Computed values

[PBEsol ΔSCF on r²SCAN+rVV10 geometries] MgO(111) (hydroxylated, bridging OH: 13.1 nm⁻²), surface Mg atom (bonded to 6 O; 1.1 Å below the surface's top heavy atom; one of 12 alike) (remark: its calibration, in a metal, may not carry over): core-level Mg 2p3/2 binding energy (from the vacuum level, calibrated to one measured line) = 51.48 eV
[DD-PBE0] one N atom replacing one O atom in a-InGaZnO4 at a reduced density of 4.75 g/cm³ (remark: a learned potential made the glass; not checked against measurements, and a related check on crystals missed; a single hole may be bound too weakly): standard deviation over sites of the transition level (+1/0) = 0.46 eV, standard deviation over sites of the transition level (0/-1) = 0.30 eV, standard deviation over sites of the transition level above valence band (+1/0) = 0.47 eV, standard deviation over sites of the transition level above valence band (0/-1) = 0.39 eV
[DD-r²SCAN] monoclinic Ga2O3, oxygen divacancy (V(O)–V(O)), in its lowest form at each charge (remark: not checked against measurements): lowest principal value of the elastic dipole (positive if it expands the crystal) (charge 0) = -21.1 eV, middle principal value of the elastic dipole (positive if it expands the crystal) (charge 0) = -3.2 eV, highest principal value of the elastic dipole (positive if it expands the crystal) (charge 0) = 1.3 eV
[r²SCAN+rVV10] amorphous HfO2 with 6.7 OH/nm², methoxo(methyl)bis(methylcyclopentadienyl)hafnium adsorbed, 1.19 nm² cell (remark: one patch of a glass that a learned potential made): change in the cell's dipole moment on adsorption (positive if its positive end points outward) = 0.08 e Å, zero-point correction to the adsorption energy = 0.03 eV, harmonic entropy of adsorption (250 °C, 1 bar) = -220 J/(mol K)
[r²SCAN on r²SCAN+rVV10 geometries] amorphous SiO2 surface with Si-CH3 species at an areal density of 4.1 nm⁻², Br atom (bonded to Hf; one of 4 alike) of intact adsorbed HfBr4, coverage 0.69 per nm² (remark: one small patch, and a learned potential made the glass): Bader charge of Br (ground state) = -0.61 e, Bader charge of Br (with the core hole, counting its charge) = 0.09 e, adsorbate's gain of Bader electrons with the core hole (which overstates the charge transfer) = 0.09, range of the initial-state Br 3d5/2 shifts over the like atoms (highest less lowest) = 0.46 eV
[RPBE//rev-vdW-DF2] adsorbed cyclo[CH2CH2CHCHCH] on the Al-terminated θ-CuAl2(001) surface (remark: the same calculation in rev-vdW-DF2 missed its lab check): formation energy (against CH4(g) and H2(g)) = 5.47 eV
[r²SCAN] AlN, cadmium at the aluminum position, in its lowest form at each charge (remark: not checked against measurements): relaxation volume (charge -1, Fermi level at the valence band top) = 10.4 Å³, relaxation volume (charge -1, Fermi level at the conduction band bottom) = 3.6 Å³, slope of the formation energy with tensile biaxial strain in the (001) plane (charge -1, Fermi level at the valence band top) = -300 meV/%, slope of the formation energy with tensile strain under uniaxial stress along [100] (charge -1, Fermi level at the valence band top) = -107 meV/%
[B3LYP-D4/C-PCM] the second transition state in the aqueous cleavage of the Si-Ge bond of Si(GeH3)(OH)2-GeH3 (a cluster model of SiGe) by NH2O⁻, 3 further explicit waters, etchant at 1 mol/L, associative path; at this point: Si-Ge breaks: Si-Ge distance (bond to the leaving group) = 3.046 Å, magnitude of the imaginary frequency = 83 cm-1
[scalar-relativistic PBE0] an isolated pair of neutral C and Tl atoms, lowest electronic state found, relative to the separate atoms (remark: not checked against measurements): interaction energy (0.2 Å apart) = 7675.9 eV, interaction energy (0.25 Å apart) = 4766.6 eV, interaction energy (0.3 Å apart) = 3126.6 eV, interaction energy (0.35 Å apart) = 2115.0 eV, interaction energy (0.4 Å apart) = 1480.5 eV, interaction energy (0.45 Å apart) = 1069.7 eV
[r²SCAN-D4/SMD//B3LYP-D4] aqueous etch step in which H2O, aided by H3PO4, breaks the Si-N bond of SiF-NH at one corner of the silicon nitride model cage Si4(NH)6 with H on the other corners, 3 further explicit waters, etchant at 1 mol/L, associative path (remark: this method missed its lab check): Gibbs energy of the reactant complex relative to the separated reactants (25 °C) = 9.0 kJ/mol, Gibbs energy of the first transition state relative to the separated reactants (Si-O forms, 25 °C) = 21.8 kJ/mol, Gibbs energy of the first intermediate relative to the separated reactants (adduct, 25 °C) = -10.7 kJ/mol, Gibbs energy of the second intermediate relative to the separated reactants (adduct, 25 °C) = -26.2 kJ/mol, Gibbs energy of the third intermediate relative to the separated reactants (adduct, 25 °C) = -48.1 kJ/mol, Gibbs energy of the fourth transition state relative to the separated reactants (Si-N breaks, 25 °C) = -43.5 kJ/mol
[HSE06 on r²SCAN geometries] amorphous In-Zn-O with In:Zn = 1:1, Zn atom (bonded to 5 O; 3.81 Å from the defect) at an O vacancy holding one H (charge +1; as H on metal; the missing O was bonded to 3 In and 1 Zn; nearest metals Zn at 1.9 Å, In at 2.2 Å, In at 2.6 Å, In at 2.7 Å and Zn at 2.7 Å) (remark: such values missed their lab check; a learned potential made the glass): quadrupole coupling C_Q of ⁶⁷Zn = 17.9 MHz
[r²SCAN molecular dynamics] Si(100)-(2×1), with one F on each dimer atom, one impact of a neutral 50 eV Ar atom, incident along the normal, on a line that passes 1.31 Å from Si 2.5 Å below the top and 0.63 Å from Si 3.9 Å below the top, slab at 0 K (remark: one trajectory, not a mean): kinetic energy of the atoms that stay (at the run's end, after 560 fs) = 5.84 eV, gain in potential energy (at the run's end, after 560 fs) = 12.29 eV, energy carried off by the damping that stands for the surrounding solid (at the run's end, after 560 fs) = 32.11 eV
[rev-vdW-DF2] MoCl4(ads) on H-precovered Mo(110) with an H areal density of 5.3 × 10^14 cm⁻², 1.12 nm² cell (remark: it may split as it lands): shortest bond from adsorbate Mo to surface Mo = 2.44 Å, shortest bond from adsorbate Cl to surface Mo = 2.48 Å, longest Mo-Cl bond length within the adsorbate = 2.57 Å
[r²SCAN ΔSCF on r²SCAN+rVV10 geometries] adsorbate-free Rh(111), As atom (bonded to 3 H, and to Rh of the surface) of intact adsorbed AsH3, coverage 1.01 per nm² (remark: not checked against measurements; at best metastable, as a reacted form is lower): core-level As 3d5/2 binding-energy shift (relative to As bonded to 3 H in gaseous AsH3, after adding the adsorbate-free surface's work function) = -1.29 eV, initial-state part of the As 3d5/2 shift (relative to As bonded to 3 H in gaseous AsH3, after adding the adsorbate-free surface's work function) = 1.95 eV, final-state (screening) part of the As 3d5/2 shift (relative to As bonded to 3 H in gaseous AsH3, after adding the adsorbate-free surface's work function) = -3.24 eV
[PBEsol ΔSCF on r²SCAN+rVV10 geometries] NH2/NH-terminated β-Si3N4(0001) with 6.0 NH2 nm⁻² and 6.0 NH nm⁻², C atom (in C4H8O; bonded to 2 H and 2 C; one of 2 alike) of reacted butanal (turned into C4H10NO (with NH2 from the slab, on Si)), coverage 0.67 per nm² (remark: its lab check passed, but had no case like this; other products may be lower): core-level C 1s binding energy (from the vacuum level of the adsorbate-free surface, calibrated to one measured line) = 289.31 eV
[r²SCAN+rVV10] Pca2₁ ZrO2 with 3.12% Ce on the cation sites, stress-free, one quasi-random Zr31CeO64 cell: effective coordination number of Ce = 6.7, mean bond length of Ce = 2.262 Å, effective coordination number of Zr = 6.8, mean bond length of Zr = 2.148 Å, effective coordination number of O = 3.4, mean bond length of O = 2.149 Å